PBEsol predicts that BaPdSi (space group P2₁3, cubic) (r2SCAN-optimized geometry) has a product ρλ of resistivity and mean free path (constant mean free path) of 47.3 ×10⁻¹⁶ Ω m². r2SCAN predicts that C₃Y₂ (space group I4̄3d, cubic) (r2SCAN-optimized geometry) has a product ρλ of resistivity and mean free path (constant mean free path) of 55.1 ×10⁻¹⁶ Ω m². HSE06 predicts that Al₂Ge₂Sr₃ (space group Immm, orthorhombic) (r2SCAN-relaxed structure, a < b < c) has a product ρλ of resistivity and mean free path (constant mean free path, along a) of 26.2 ×10⁻¹⁶ Ω m², a product ρλ of resistivity and mean free path (constant mean free path, along b) of 36.5 ×10⁻¹⁶ Ω m², a product ρλ of resistivity and mean free path (constant mean free path, along c) of 433 ×10⁻¹⁶ Ω m² and a product ρλ of resistivity and mean free path (constant mean free path, from the conductivity's mean over directions) of 44.2 ×10⁻¹⁶ Ω m². r²SCAN with spin–orbit coupling gives Ga₁₃Nb₅ (space group Cmmm, orthorhombic) (r2SCAN-optimized geometry with lattice parameters c < a < b) a product ρλ of resistivity and mean free path (constant mean free path, along a) of 27.0 ×10⁻¹⁶ Ω m², a product ρλ of resistivity and mean free path (constant mean free path, along b) of 47.5 ×10⁻¹⁶ Ω m², a product ρλ of resistivity and mean free path (constant mean free path, along c) of 21.6 ×10⁻¹⁶ Ω m² and a product ρλ of resistivity and mean free path (constant mean free path, from the conductivity's mean over directions) of 28.7 ×10⁻¹⁶ Ω m². RPBE predicts that FeB-type HfSi (space group Pnma, orthorhombic) (remark: not checked against measurements) has a product ρλ of resistivity and mean free path (constant mean free path, along a) of 32.5 ×10⁻¹⁶ Ω m², a product ρλ of resistivity and mean free path (constant mean free path, along b) of 29.5 ×10⁻¹⁶ Ω m², a product ρλ of resistivity and mean free path (constant mean free path, along c) of 33.8 ×10⁻¹⁶ Ω m² and a product ρλ of resistivity and mean free path (constant mean free path, averaged over directions) of 31.8 ×10⁻¹⁶ Ω m². LAK predicts that Sm-type Li (r2SCAN-optimized geometry) has a product ρλ of resistivity and mean free path (constant mean free path, along a) of 9.98 ×10⁻¹⁶ Ω m², a product ρλ of resistivity and mean free path (constant mean free path, along c) of 9.73 ×10⁻¹⁶ Ω m² and a product ρλ of resistivity and mean free path (constant mean free path, from the conductivity's mean over directions) of 9.89 ×10⁻¹⁶ Ω m². r2SCAN predicts that GaLaPd₂ (space group Pnma, orthorhombic) (r2SCAN-relaxed structure, c < b < a) has a product ρλ of resistivity and mean free path (constant mean free path, along a) of 27.9 ×10⁻¹⁶ Ω m², a product ρλ of resistivity and mean free path (constant mean free path, along b) of 19.4 ×10⁻¹⁶ Ω m², a product ρλ of resistivity and mean free path (constant mean free path, along c) of 27.4 ×10⁻¹⁶ Ω m² and a product ρλ of resistivity and mean free path (constant mean free path, from the conductivity's mean over directions) of 24.2 ×10⁻¹⁶ Ω m². LAK gives B2 CaCd (space group Pm3̄m, cubic) (r2SCAN-optimized geometry) a product ρλ of resistivity and mean free path (constant mean free path) of 10.5 ×10⁻¹⁶ Ω m². r2SCAN predicts that CaCu5-type Pt₅Sr (r2SCAN-optimized geometry) has a product ρλ of resistivity and mean free path (constant mean free path, along a) of 15.3 ×10⁻¹⁶ Ω m², a product ρλ of resistivity and mean free path (constant mean free path, along c) of 9.41 ×10⁻¹⁶ Ω m² and a product ρλ of resistivity and mean free path (constant mean free path, from the conductivity's mean over directions) of 12.7 ×10⁻¹⁶ Ω m². r2SCAN gives As₂Cu₄K (space group R3̄m, rhombohedral) (r2SCAN-optimized geometry) a product ρλ of resistivity and mean free path (constant mean free path, along a) of 14.1 ×10⁻¹⁶ Ω m², a product ρλ of resistivity and mean free path (constant mean free path, along c) of 1550 ×10⁻¹⁶ Ω m² and a product ρλ of resistivity and mean free path (constant mean free path, from the conductivity's mean over directions) of 21.1 ×10⁻¹⁶ Ω m². LAK gives HfOsSi (space group Ima2) (r2SCAN structure, axes c < a < b) a product ρλ of resistivity and mean free path (constant mean free path, along a) of 18.2 ×10⁻¹⁶ Ω m², a product ρλ of resistivity and mean free path (constant mean free path, along b) of 71.6 ×10⁻¹⁶ Ω m², a product ρλ of resistivity and mean free path (constant mean free path, along c) of 54.1 ×10⁻¹⁶ Ω m² and a product ρλ of resistivity and mean free path (constant mean free path, from the conductivity's mean over directions) of 34.3 ×10⁻¹⁶ Ω m². LAK gives Au₃Ga₂Rb (space group Pnma, orthorhombic) (crystal structure from r²SCAN, cell edges b, c, a in order of increasing length) a product ρλ of resistivity and mean free path (constant mean free path, along a) of 35.8 ×10⁻¹⁶ Ω m², a product ρλ of resistivity and mean free path (constant mean free path, along b) of 19.5 ×10⁻¹⁶ Ω m², a product ρλ of resistivity and mean free path (constant mean free path, along c) of 60.5 ×10⁻¹⁶ Ω m² and a product ρλ of resistivity and mean free path (constant mean free path, from the conductivity's mean over directions) of 31.3 ×10⁻¹⁶ Ω m².